{"compound": "rhombohedral BaCeO₂F₂ (11-20)", "space_group": "R3m, No. 160", "system": "4.1 Å film", "method": "GGA-PBE", "mean nearest-neighbor separation [angstrom]": 2.260, "film thickness measured between the outermost atomic centers [angstrom]": 2.756, "shortest interatomic distance d_min [angstrom]": 2.059}
{"compound": "β-tin Si", "space_group": "I41/amd", "system": "(110) surface, 10.2 Å film", "method": "LDA", "remark": "doubtful: it includes the strain energy of another functional's geometry", "surface energy γ [J m⁻²]": 1.42, "lab value": "Si (Fd-3m): surface energy = 1.81 J/m² (single crystal, (110) face, double cantilever beam)"}
{"compound": "monoclinic B₂Si₁₃Sn₁₅", "space_group": "Cm, No. 8", "system": "close pair", "method": "GGA-PBE", "remark": "doubtful", "pair interaction energy (negative = attractive) [eV]": 0.250}
{"compound": "orthorhombic Sn₂SiGe₅", "space_group": "Ima2, No. 46", "method": "PET-OMat-S (machine-learned potential)", "average volume per atom [Å3/atom]": 26.5}
{"compound": "orthorhombic K₂PbPCl (100)", "space_group": "Cmmm, No. 65", "system": "9.8 Å film", "method": "SevenNet-l3i5 (machine-learned potential)", "surface energy γ [J m⁻²]": 0.13}
{"compound": "CoCl3", "space_group": "P63/mcm", "method": "rev-vdW-DF2", "a [angstrom]": 5.904, "lattice constant c [angstrom]": 5.607, "mass density [g/cm3]": 3.244, "mean nearest-neighbor separation [angstrom]": 2.239, "mean nearest-neighbour (NN) distance of chlorine for a coordination number of 2 [angstrom]": 2.239}
{"compound": "orthorhombic WMoCSi", "space_group": "Pmm2, No. 25", "system": "under +0.5% of biaxial strain in the (100) plane (on the ordered crystal's own axes)", "method": "GGA-PBE", "mean density of states in a window of roughly ±0.4 eV centred on EF [states/eV per atom]": 0.488}
{"compound": "trigonal Hf₂TeSe₃", "space_group": "P-3m1, No. 164", "method": "PBE+D3(BJ)", "mean density of states in a window of roughly ±0.4 eV centred on EF [states/eV per atom]": 0.159, "GH [GPa]": 24.67, "polycrystalline Young's modulus (Hill) [GPa]": 59.12, "C11 [GPa]": 101.2, "C12 [GPa]": 18.40, "C13 [GPa]": 9.38}